When the gas-phase DEA pathway of Rh(C₂H₄)₂ with Rh(C₂H₄)⁻ as the ionic fragment and C₂H₄ as the neutral fragment is calculated with r²SCAN-D4//ωB97X-D3(BJ) (remark: not checked against measurements), the minimum energy thermochemically required for the reaction at 0 K is 0.99 eV.
When the reaction Si-H* + SiMe3(NMe2) → Si-SiMe3* + HNMe2 (SiMe3(NMe2) = (dimethylamino)trimethylsilane) on H-passivated Si(100)-2×1 with each dimer atom bonded to one H (1.18 nm² cell, gas at 10 Pa) is calculated with transition-state theory on ωB97M-V//r²SCAN+rVV10 (remark: r2SCAN+rVV10 missed its lab check on sticking probabilities), the Arrhenius activation energy Ea with the adsorbed state as initial state, T = 250 °C is 1.45 eV, the decadic logarithm of the rate coefficient in s⁻¹ for reaction out of the adsorbed state at 250 °C is -2.9, the log10 of the back-reaction rate constant in s⁻¹ at 250 °C is 0.0 and the log10 of the reaction probability at 250 °C is -15.8.
When the gas-phase reaction Cd(NH2)2 → Cd(NH2) + NH2 is calculated with a collision-limit estimate on ωB97M-V//PBE0-D3(BJ) (remark: not checked against measurements), the log10 of the upper limit to the high-pressure-limit rate constant (s⁻¹) at 200 °C is -14.6, the log10 of the upper limit to the high-pressure-limit rate constant (s⁻¹) at 300 °C is -8.9 and the log10 of the upper limit to the high-pressure-limit rate constant (s⁻¹) at 400 °C is -5.0.
We ran RPBE on the W2N (fcc metal with ordered N in half of its octahedral holes)(001) / bcc Mo(110) junction (listed from the bottom up, matched at 3:8 surface cells, strained by up to 2%, each crystal's close-packed rows turned from the last one's by 8°) (remark: the same calculation in r2SCAN missed its lab check; an idealized interface; a lower structure may exist) and found that its Mo-on-W₂N work of adhesion is 3.79 J m⁻².
When the gas-phase reaction SiCl3OH → SiCl3O + H is calculated with a collision-limit estimate on ωB97M-V//PBE0-D3(BJ) with Lindemann falloff (remark: not checked against measurements), the log10 of the upper limit to the rate constant in s⁻¹ at 300 °C in 100 Pa of N₂ is -30.0.
When the band of the rock of NH2 bonded to Al (mixed with the torsion of NH2 bonded to Al; the 2nd highest in wavenumber of 3 such; 2 modes per cell) on AlN(0001), with NH2 on three in four of the top Al atoms and NH3 on the rest (1.0 nm² cell) is calculated with rev-vdW-DF2 (remark: not checked against measurements; the slab has an unscreened polarization field), the IR band intensity per simulation cell (electric field along the surface normal) is 0.0 km/mol.
We ran scalar-relativistic r²SCAN on a pair of neutral Kr and Au atoms in vacuum (lowest electronic state found, the interaction energy over the bare nuclei's repulsion) (remark: not checked against measurements) and found that its ratio of the interatomic potential to the unscreened nuclear Coulomb repulsion at 0.8 Å is 0.0123, its ratio of the interatomic potential to the unscreened nuclear Coulomb repulsion at 0.9 Å is 0.00848, its ratio of the interatomic potential to the unscreened nuclear Coulomb repulsion at 1 Å is 0.00586, its ratio of the interatomic potential to the unscreened nuclear Coulomb repulsion at 1.1 Å is 0.00407, its ratio of the interatomic potential to the unscreened nuclear Coulomb repulsion at 1.2 Å is 0.00285 and its ratio of the interatomic potential to the unscreened nuclear Coulomb repulsion at 1.3 Å is 0.00201.
When wurtzite AlN alloyed with Li and Hf at 8.33% and 16.7% of the cation sites, respectively (stress-free, one quasi-random Al36Hf8Li4N48 cell, single domain) is calculated with HSE06 (remark: not checked against measurements), the piezoelectric modulus e33 is 2.42 C m⁻², the piezoelectric modulus e31 is -0.61 C m⁻², the piezoelectric modulus e15 is -0.37 C m⁻² and the e31,f piezoelectric coefficient of a substrate-clamped film is -1.88 C m⁻².
We ran r²SCAN on fluorine substituting for oxygen in amorphous InGaZnO₄ generated with a cooling rate of 270 K/ps (at an O site originally bonded to Ga at 1.83 Å, Zn at 2.02 Å, In at 2.14 Å, In at 2.21 Å, Fermi level at the conduction band minimum, against ½F2 and ½O2) (remark: a learned potential made the glass; not checked against measurements; one site in one model) and found that its energy required to form the defect in charge state +1 is -0.43 eV.
When La₂TeI₂ (No. 166) (r2SCAN structure) is calculated with r²SCAN with spin–orbit coupling + Boltzmann transport with a constant mean free path (remark: the same calculation in r2SCAN missed its lab check; without dispersion, so weakly bound layers or chains may lie too far apart; the mean Hall coefficient's sign depends on the scattering that is assumed; so anisotropic that a polycrystal's value can lie far from the mean; numerically unsure, as it hardly conducts in one direction), the ordinary Hall effect (OHE) coefficient in a weak a-axis magnetic field at 295 K (negative for electrons) is -7.93 ×10⁻¹⁰ m³/C, the low-field ordinary Hall coeff. (295 K, B ∥ c, n-type negative) is -8.80 ×10⁻¹⁰ m³/C and the direction-averaged initial slope dρ_H/dB of the ordinary Hall resistivity at 295 K (negative if electron-like) is -8.22 ×10⁻¹⁰ m³/C.
We ran PBEsol on HSE06 geometries on the (Al_Si–Oᵢ) defect complex in beta-Si₃N₄ (charge +1, spin 1, about C1 symmetry, nucleus: O with 1 N at 1.45 Å and 1 Al at 1.92 Å, part of the defect, 3.63 Å from the atom with the most spin) (remark: the sign means little, as η is near 1) and found that its ¹⁷O nuclear quadrupole coupling e²Qq/h is -14.5 MHz.
When a freestanding nanowire (growth direction [21̄1̄0], diameter 1.54 nm) of WC (No. 187) (52 atoms per repeat, as W26C26) is calculated with r²SCAN (remark: magnetic here, unlike the bulk, perhaps spuriously), the mean bond-length relaxation (d_relaxed − d_ideal)/d_ideal from the ideal cut is -1.6 % and the maximum internuclear distance across the wire is 13.9 Å.
When the reaction MoO2(NH)Cl* + H* → MoO2(NH)* + HCl* on Mo/N-terminated β-Mo2N(001) is calculated with RPBE//rev-vdW-DF2 (remark: this method puts whole depositions too far uphill; the program warned about an electronic state), the reaction energy with each species adsorbed separately is 1.88 eV.
When a freestanding nanowire (growth direction [100], diameter 0.79 nm) of NiAl (No. 221) (12 atoms per repeat, as Al6Ni6) is calculated with RPBE on rescaled r²SCAN geometries (remark: functionals differ widely on its moments; its moments gain little, and may vanish with more k-points), the density of states at the Fermi level is 0.676 states/(eV atom).
When a Zn atom (bonded to 4 O and 1 H; to 5 O without the defect; 1.96 Å from the defect) at an O vacancy holding one H (charge +1; as H on metal; the missing O was bonded to 1 In, 1 Ga and 2 Zn; nearest metals Ga at 1.8 Å, Zn at 2.0 Å, In at 2.1 Å, Zn at 2.7 Å and Zn at 3.0 Å) in a-In–Ga–Zn–O with cation ratio In:Ga:Zn = 5:1:6 is calculated with r²SCAN (remark: not checked against measurements; a learned potential made the glass; without the cell's charged background, about 0.2 eV higher per unit of positive charge; with the core hole its sign may differ), the Zn 1s binding energy shift without final-state effects, relative to the Zn average in the defect-free film is 0.64 eV and the initial-state chemical shift of the Zn 1s XPS binding energy from the same atom's defect-free value is 0.63 eV.
We ran r²SCAN with spin–orbit coupling + Boltzmann transport with a constant mean free path on PtSn₄ (No. 68) (r2SCAN structure, axes c < a < b) (remark: the same calculation in r2SCAN missed its lab check) and found that its apparent carrier density 1/(e·abs(⟨RH⟩)) at 295 K is 1.77 ×10²² cm⁻³ and its ratio of Hall mobility to mean free path (in nm) at 295 K is 1.24 cm²/(V s).
When CH₃NC* → CH₂NC* + H* on Ni(111) is calculated with RPBE//rev-vdW-DF2 (remark: not checked against measurements), the reaction energy with each species adsorbed separately is 0.52 eV.
When the reaction SiMe3(NMe2) → SiMe3* + NMe2* (SiMe3(NMe2) = (dimethylamino)trimethylsilane) on a-Ta₂O₅ slab with 4.7 surface OH per nm² (1.27 nm² cell) is calculated with HSE06-D3(BJ)//r²SCAN+rVV10 (remark: not checked against measurements; one patch of a glass that a learned potential made; the slab has a lower form), the adsorbed-product state energy with respect to the isolated reactants is -1.42 eV.
We ran PBEsol ΔSCF on r²SCAN+rVV10 geometries on a Ga atom (bonded to 3 C, and to O of the surface) of intact adsorbed GaEt3 on (111) face of TiN with a full O adlayer, one-third H-capped, occupying the positions of the missing next N layer (coverage 1.08 per nm²) (remark: not checked against measurements; an idealized termination; the hole is probably overscreened in this small cell) and found that its core-level Ga 2p3/2 binding-energy shift (relative to Ga bonded to 3 C in gaseous GaEt3, after adding the adsorbate-free surface's work function) is -2.63 eV.
When a C atom (bonded to O and 2 C; C-O 1.23 Å, C-C 1.43 to 1.54 Å) of gaseous hexafluoroacetylacetone (enol) (Hhfac) (isolated molecule) is calculated with PBEsol ΔSCF on r²SCAN+rVV10 geometries, the C 1s core-electron binding energy (CEBE) relative to vacuum after calibration to a single measured line is 294.36 eV and the C 1s core-level shift with respect to C bound to 4 H atoms in gaseous CH₄ is 3.52 eV.
We ran optB88-vdW//r²SCAN+rVV10 on the reaction H2 → H* + H* (on the surface's metal atoms) on Cu(100), with half a layer of Cl in fourfold hollows (c(2×2)) (1.01 nm² cell) (remark: r2SCAN+rVV10 missed its lab check on barriers) and found that its activation energy from the adsorbed state is 1.83 eV and its ETS − E(separated reactants) is 1.77 eV.
When Si_Be in wurtzite BeO (No. 186) (charge +2) is calculated with r²SCAN, the smallest eigenvalue of the on-site force-constant matrix of Si is 44.2 eV/Å², the middle eigenvalue of the on-site force-constant matrix of Si is 49.2 eV/Å² and the on-site force constant of Si along the stiffest direction is 49.2 eV/Å².
We ran harmonic transition-state theory on r²SCAN+rVV10//rev-vdW-DF2 on the surface reaction MoF₅* + Si* → MoF₄* + SiF* on the Si-terminated Mo₃Si(110) surface (remark: the same calculation in rev-vdW-DF2 missed its lab check on barriers; the path may rise further; only an estimate, as no saddle converged) and found that its 200 °C forward rate constant per site at unit coverages, log10(k/s⁻¹) is 2.0, its 300 °C forward rate constant per site at unit coverages, log10(k/s⁻¹) is 3.9 and its 400 °C forward rate constant per site at unit coverages, log10(k/s⁻¹) is 5.2.
We ran B3LYP-D4/C-PCM on the first transition state in the aqueous cleavage of the Si-N bond of Si(OH)3-N(SiH3)2 (a cluster model of silicon nitride) by water (helped by H2PO4⁻) (3 further explicit waters, etchant at 1 mol/L, associative path; at this point: Si-O forms) and found that its d(Si–N) for the bond to the leaving group is 1.908 Å, its magnitude of the imaginary vibrational frequency is 137 cm-1, its r(Si–O, forming) is 2.319 Å and its angle θ between the incipient bond and the bond to the leaving group (LG) is 175 °.